Computed values

compound; space group; system; theory; remark; result
TiO₂; #141; anatase, shearing (010) planes in the [100] direction, other stresses allowed to relax; RPBE; -; "τ_true(γ = 1.4%) 0.83 GPa; τ_true(γ = 3.5%) 2.07 GPa; τ_true(γ = 7%) 4.14 GPa; τ_true(γ = 10.5%) 6.22 GPa; τ_true(γ = 14%) 8.29 GPa"
hydroxylated monoclinic HfO₂(1̄11) with 2.3 terminal and 2.3 bridging OH/nm²; -; "reaction O-H* + O-Zr(NMe2)3* → (O)2Zr(NMe2)2* + HNMe2 (later ligand exchange; following O-H* + Zr(NMe2)4 → O-Zr(NMe2)3* + HNMe2; the grafted Zr is bonded to two O of the surface), 1.31 nm² simulation cell"; RPBE//r2SCAN+rVV10; "not checked against measurements; other bonds change too"; "overall reaction energy, products separated 0.62 eV; energy change of reaction up to the adsorbed products 0.17 eV; E_des of the gaseous product 0.45 eV"
Al vacancy close to the SiO₂/Al₀.₂₅Ga₀.₇₅N interface for the two polar orientations of Al₀.₂₅Ga₀.₇₅N; -; interface 1, metal-polar (0001) surface of Al₀.₂₅Ga₀.₇₅N adjoining SiO₂: site 5.9 Å within Al₀.₂₅Ga₀.₇₅N, bonded to 4 N; HISS; "one site in one model; the defect moves or rebonds away from this site; not converged with the cell's size; an unsure charge correction; a broken-symmetry spin state; the same calculation in HSE06 missed its lab check"; +3/0 trap level above the Al₀.₂₅Ga₀.₇₅N valence band edge 1.16 eV
polar orthorhombic (Pca21) Hf₀.₅Zr₀.₅O₂ with Y on 9.38% of the cation sites and V on 9.38% of the cation sites; -; zero stress, single Hf₁₃Zr₁₃Y₃V₃O₆₄ SQS, homogeneous polarization switching via Pbcm, O ions crossing the cation planes; r²SCAN; "the same calculation in r2SCAN+rVV10 missed its lab check; the polar phase is strongly distorted; real films switch at far lower fields"; "forward-switching intrinsic Ec, from the steepest gradient of the energy–polarization path 15.1 MV/cm; intrinsic Ec from the steepest slope of the path (backward) 10.5 MV/cm"
sublimation Li2(hmds)2(C4H10O)2(s) → Li2(hmds)2(C4H10O)2(g) (C4H10O has SMILES CCOCC); -; crystal of discrete molecules packed in P4̄n2, 2 f.u. in the primitive cell; rev-vdW-DF2; this method missed its lab check on differences between like compounds; change in zero-point vibrational energy (ZPVE) upon sublimation -1.9 kJ mol⁻¹
InGaZnO₄ (amorphous); -; reaction Zn-O + NH3 → Zn-NH2 + H-O of one molecule with one Zn-O bond, one typical scissile bond of 1.97 Å, first coordination shell of the attacked Zn: 5 O, of the leaving O: 1 Zn, 3 In at 92°, 115° and 139° from the bond; rev-vdW-DF2 on r2SCAN+rVV10 geometries; "the same calculation in r2SCAN+rVV10 missed its lab check on reaction energies; a learned potential made the glass; other bonds change too; the search is unsure in glasses with a metal; the attacked bond doesn't fully break"; E(product) − E(empty glass) − E(free molecule) 1.61 eV
MgAl2O4 spinel; Fd-3m; Gd on Al's site, with the pure elements as reservoirs; r2SCAN with HSE06 band edges; "not converged with the cell's size; the guest's 4f shell is frozen; not checked against measurements"; "ΔHf (EF = E_VBM + Eg/2) 1.68 eV; stable charge state q at midgap EF 0.00 e"
conversion of one adsorbed H₂O₂ to 2 adsorbed OH species on the molybdenum (110) surface precovered by C₆H₆ at an areal density of 1.7 per nm²; -; periodic surface cell of 1.75 square nanometres; harmonic transition-state theory on rev-vdW-DF2; "this method missed its lab check on clean surfaces' barriers; no saddle, as the path falls straight to the products; may be too fast, as any rise to the separated fragments isn't counted; a reactant or product has no intact minimum"; log10 of the reverse reaction rate per site in s⁻¹ at unit coverages and 300 °C -29.9
beta-ZrF₄ (100); -; reaction Zr(dmae)3* + F* → Zr vacancy + ZrF(dmae)3(g) (dmae = 2-dimethylaminoethoxide) at a top Zr atom (originally bonded to 6 F), in-plane supercell area: 1.54 nm2; r2SCAN+rVV10; "not checked against measurements; a state may be metastable"; desorption energy (E_des) of the etch product 4.20 eV
the reaction Rh(EtCp)(cod)* → Rh(cod)* + (EtCp)* on Rh(111) precovered with 5.7 CO per nm²; -; 1.57 nm² cell, cod: 1,5-cyclooctadiene; RPBE//rev-vdW-DF2; "any barrier to entering the layer is left out; the saddle is mainly another motion than the bond's breaking"; transition-state energy referenced to the vapor-phase reactant 0.23 eV
atomic H adsorbed on Si-terminated IrSi(011) (axes b < a < c) precovered with 19.1 Ir per nm²; -; periodic surface cell of 1.57 square nanometres; rev-vdW-DF2; -; nearest surface Ir distance from adsorbate H 1.58 Å
InP (F-43m) with 6.25% of the In atoms replaced by Hg (1.2×10²¹ cm⁻³); -; periodic impurity array (q = 0), undoped r2SCAN+rVV10 latt. params., w/o SOC; r²SCAN; not checked against measurements; "doping-induced valence band edge shift (aligned at the host cores) 0.182 eV; unfolded spectral weight of the valence band maximum 93 %; Hg character of the VBM 5.6 %; EC(doped) − EC(undoped) with the host cores aligned 0.056 eV; CBM spectral weight 100 %; projection of the CBM state onto Hg 2.2 %"